*Ta(CH₃)₂(NH)Cl₂ + *H → *Ta(CH₃)(NH)Cl₂ + *CH₄ step over N-terminated ε-phase TaN(101̄1); harmonic transition-state theory on optB88-vdW//rev-vdW-DF2 (remark: the same calculation in rev-vdW-DF2 missed its lab check on barriers; a lower path, on which other bonds change too, may exist; the barrier may be far too high, as the path may not begin at the reactant's lowest pose); log10 of the forward rate constant in s⁻¹ (200 °C, per site at unit coverages) -9.4; log10 of the forward rate constant in s⁻¹ (300 °C, per site at unit coverages) -5.4; log10 of the forward rate constant in s⁻¹ (400 °C, per site at unit coverages) -2.6
reaction AlH(hfac)* → Al(hfac)* + H* on Ir(111), hfac: hexafluoroacetylacetonate; harmonic transition-state theory on optB88-vdW//rev-vdW-DF2 (remark: the same calculation in rev-vdW-DF2 missed its lab check on barriers; a bond is so stretched that an adsorbate may be little more than its pieces; no saddle was found on the path); log10 of the forward rate constant in s⁻¹ (200 °C) 11.8; log10 of the forward rate constant in s⁻¹ (300 °C) 12.1; log10 of the forward rate constant in s⁻¹ (400 °C) 12.4
the reaction CH2C(O)CHC(CH)O* → CH2C(O)CHC(C)O* + H* on Rh(100); harmonic transition-state theory on RPBE//rev-vdW-DF2; log10 of the forward rate constant in s⁻¹ (200 °C) 9.8; log10 of the forward rate constant in s⁻¹ (300 °C) 10.6; log10 of the forward rate constant in s⁻¹ (400 °C) 11.1; log10 of the backward rate constant in s⁻¹ (300 °C, per site at unit coverages) 6.7
NH₃_ads + F_ads → NH₂_ads + HF_ads on mixed Si/Ti-terminated C54-TiSi₂(131) (a < b < c); harmonic transition-state theory on optB88-vdW//rev-vdW-DF2 (remark: the same calculation in rev-vdW-DF2 missed its lab check on barriers); log10 of the forward rate constant in s⁻¹ (200 °C, per site at unit coverages) -6.0; log10 of the forward rate constant in s⁻¹ (300 °C, per site at unit coverages) -2.7; log10 of the forward rate constant in s⁻¹ (400 °C, per site at unit coverages) -0.3; log10 of the backward rate constant in s⁻¹ (300 °C, per site at unit coverages) 11.8
reaction cyclo[CH2CH2CHCHCH]* → CpH* + H* on Al/Cu-terminated θ-CuAl2(101); harmonic transition-state theory on rev-vdW-DF2 (remark: this method missed its lab check on barriers); log10 of the forward rate constant in s⁻¹ (200 °C) 6.0; log10 of the forward rate constant in s⁻¹ (300 °C) 7.3; log10 of the forward rate constant in s⁻¹ (400 °C) 8.3; log10 of the backward rate constant in s⁻¹ (300 °C, per site at unit coverages) 10.0
the reaction Si(CH3)2(N(C(CH3)(NCH3))(CH3))* → Me-amd* + Si(CH3)2* on Co(0001), Me-amd: N,N'-dimethylacetamidinate; harmonic transition-state theory on r²SCAN+rVV10//rev-vdW-DF2 (remark: the same calculation in rev-vdW-DF2 missed its lab check on barriers); log10 of the forward rate constant in s⁻¹ (200 °C) 9.3; log10 of the forward rate constant in s⁻¹ (300 °C) 9.9; log10 of the forward rate constant in s⁻¹ (400 °C) 10.4; log10 of the backward rate constant in s⁻¹ (300 °C, per site at unit coverages) 8.3
reaction Pt(MeCp)(CH3)* → Pt(MeCp)* + CH3* on Pt(111); harmonic transition-state theory on optB88-vdW//rev-vdW-DF2 (remark: the same calculation in rev-vdW-DF2 missed its lab check on barriers; an adsorbate's ring lies on the surface, and has nearly left its metal); log10 of the forward rate constant in s⁻¹ (200 °C) 6.4; log10 of the forward rate constant in s⁻¹ (300 °C) 7.5; log10 of the forward rate constant in s⁻¹ (400 °C) 8.3
surface decomposition of CH₃CHC* to CH₂CHC* + H* on the Si termination of Mo₅Si₃(110); harmonic transition-state theory on r²SCAN+rVV10//rev-vdW-DF2 (remark: the same calculation in rev-vdW-DF2 missed its lab check on barriers); log10 of the forward rate constant in s⁻¹ (200 °C) 1.3; log10 of the forward rate constant in s⁻¹ (300 °C) 3.3; log10 of the forward rate constant in s⁻¹ (400 °C) 4.8; log10 of the backward rate constant in s⁻¹ (300 °C, per site at unit coverages) 2.8
the reaction MoO2I2* → MoO2I* + I* on Mo(321) precovered with 5.4 Al per nm², 1.11 nm² cell; harmonic transition-state theory on RPBE//rev-vdW-DF2 (remark: it may split as it lands; may be too fast, as any rise to the separated fragments isn't counted); log10 of the forward rate constant in s⁻¹ (200 °C) 9.3; log10 of the forward rate constant in s⁻¹ (300 °C) 9.9; log10 of the forward rate constant in s⁻¹ (400 °C) 10.3
scission of surface-bound Ti(CH₃)Cl into surface-bound TiCl and CH₃ on the Si/Ti termination of Ti₅Si₃(0001); harmonic transition-state theory on r²SCAN+rVV10//rev-vdW-DF2 (remark: the same calculation in rev-vdW-DF2 missed its lab check on barriers; run without spin, with rev-vdW-DF2's change with spin added; the program warned about an electronic state); log10 of the forward rate constant in s⁻¹ (200 °C) 5.5; log10 of the forward rate constant in s⁻¹ (300 °C) 6.7; log10 of the forward rate constant in s⁻¹ (400 °C) 7.6; log10 of the backward rate constant in s⁻¹ (300 °C, per site at unit coverages) 2.6
reaction Hf(N(CH3)2)3(NH3)(Cp)* → Hf(N(CH3)2)3(Cp)* + NH3* on Hf/N-terminated HfN(100); harmonic transition-state theory on r²SCAN+rVV10//rev-vdW-DF2 (remark: the same calculation in rev-vdW-DF2 missed its lab check on barriers); log10 of the forward rate constant in s⁻¹ (200 °C) 11.3; log10 of the forward rate constant in s⁻¹ (300 °C) 11.6; log10 of the forward rate constant in s⁻¹ (400 °C) 11.7; log10 of the backward rate constant in s⁻¹ (300 °C, per site at unit coverages) 6.1
step in which adsorbed CH₃N(CH)CH₂CH(CH₃)O and adsorbed O react to give adsorbed CH₃N(C)CH₂CH(CH₃)O and adsorbed OH on Ni(111); harmonic transition-state theory on rev-vdW-DF2 (remark: this method missed its lab check on barriers; only an estimate, as no saddle converged); log10 of the forward rate constant in s⁻¹ (200 °C, per site at unit coverages) 7.8; log10 of the forward rate constant in s⁻¹ (300 °C, per site at unit coverages) 8.8; log10 of the forward rate constant in s⁻¹ (400 °C, per site at unit coverages) 9.6; log10 of the backward rate constant in s⁻¹ (300 °C, per site at unit coverages) 3.9
the reaction Al(Me-amd)Cl* → Al(Me-amd)* + Cl* on Al/Cu-terminated η2-CuAl(001) (axes b < c < a), Me-amd: N,N'-dimethylacetamidinate; harmonic transition-state theory on optB88-vdW//rev-vdW-DF2 (remark: the same calculation in rev-vdW-DF2 missed its lab check on barriers); log10 of the forward rate constant in s⁻¹ (200 °C) 1.0; log10 of the forward rate constant in s⁻¹ (300 °C) 3.5; log10 of the forward rate constant in s⁻¹ (400 °C) 5.2; log10 of the backward rate constant in s⁻¹ (300 °C, per site at unit coverages) 9.4
the reaction Al(CH3)* → Al* + CH3* on Al-terminated Al3Ta(110) precovered with 9.3 C per nm², 1.4 nm² cell; harmonic transition-state theory on RPBE//rev-vdW-DF2 (remark: the surface itself rearranges; the layer rearranges into a lower form than its reference; the layer has a lower arrangement that the search missed; counts from the reactant's rearranged layer; the top may be too high, as its layer is in a higher form than the reactant's; the search may have missed a lower arrangement of the layer; may include a further rebuilding of the surface); log10 of the forward rate constant in s⁻¹ (200 °C) 8.3; log10 of the forward rate constant in s⁻¹ (300 °C) 9.0; log10 of the forward rate constant in s⁻¹ (400 °C) 9.4
CH₃C(ads) → CH₂C(ads) + H(ads) on RuAl(110) with mixed Al/Ru termination; harmonic transition-state theory on RPBE//rev-vdW-DF2; log10 of the forward rate constant in s⁻¹ (200 °C) 5.6; log10 of the forward rate constant in s⁻¹ (300 °C) 6.8; log10 of the forward rate constant in s⁻¹ (400 °C) 7.6; log10 of the backward rate constant in s⁻¹ (300 °C, per site at unit coverages) 8.4
reaction Ti(CH3)Cp2* → Ti(CH3)(Cp)* + (Cp)* on N/Ti-terminated TiN(100); harmonic transition-state theory on r²SCAN+rVV10//rev-vdW-DF2 (remark: the same calculation in rev-vdW-DF2 missed its lab check on barriers); log10 of the forward rate constant in s⁻¹ (200 °C) 12.5; log10 of the forward rate constant in s⁻¹ (300 °C) 12.6; log10 of the forward rate constant in s⁻¹ (400 °C) 12.7; log10 of the backward rate constant in s⁻¹ (300 °C, per site at unit coverages) 9.9